{"formula": "Li₂TaNbO₆ (lithium tantalum niobium oxide)", "sg": "R3, #146", "xc": "BLYP", "remark": "doubtful: it includes the strain energy of another functional's geometry", "E_mix (ref. LiTaO₃ and LiNbO₃, both R3c) [meV per atom]": 2.363}